Ru3Co2NiAl2 in P4/mmm, #123 was studied in PET-OMat-S (machine-learned potential) (remark: without LO-TO splitting), where its highest zone-center phonon equals 332 cm-1.
Within PBEsol, In3B2As5 in Imm2, #44 (+1.5% biaxial strain in the (100) plane) is found to have a theoretical band gap of 0.00 eV.
Fr2NaLiSe2 in P-4m2, #115 was studied in r²SCAN, where its volume equals 32.8 Å³/atom.
CeCoSi in P4/nmm, #129 (+1.5% uniaxial strain along [001]) was studied in PBEsol, where its spin polarisation near the Fermi level equals 76.67 %, its largest spin moment on one atom equals 0.650 μB, its energy relative to the unstrained cell equals 0.652 meV/atom and its uniaxial stress, positive in tension equals 0.966 GPa.
BeHg6Te7 in R3, #146 was studied in PET-OMAD-S (machine-learned potential), where its bulk modulus equals 42 GPa.
Within r²SCAN, V6CO2 in P-31m, #162 is found to have a density of 6.083 g/cm³, a mean distance to the nearest neighbour of 1.977 Å, a lattice constant a of 4.889 Å, a lattice constant c of 4.610 Å and a mean distance from the V site to its 3 nearest neighbours of 2.000 Å.
Within SOGGA, V6MnCo in Amm2, #38 (remark: doubtful: it includes the strain energy of another functional's geometry) is found to have an energy relative to the P4/mmm order of 4.324 meV/atom.
Ge2MnSe4 in C2/m (spins 120° spiral) was studied in PBEsol, where its largest spin moment on one atom equals 3.191 μB.
Within r²SCAN+rVV10, Nb5MoCo4 in P4/mmm, #123 is found to have a density of states within about 0.2 eV of the Fermi level of 1.062 states/eV per atom.
Within PET-OMat-S (machine-learned potential), ZrCo2Ge3 in I4/mmm is found to have an elastic constant C44 of 60.83 GPa, a Poisson's ratio (Hill average) of 0.293, a longitudinal speed of sound in a polycrystal of 5.364 km/s, a transverse speed of sound in a polycrystal of 2.901 km/s and an elastic Debye temperature of 386.0 K.
Within rVV10, tetracyanoethylene in P-43m, #215 is found to have a bulk modulus of 316 GPa.
CdGeTeO6 in P312, #149 was studied in r²SCAN-L (remark: doubtful), where its hole mass (harmonic mean over directions) equals 1.381 m_e.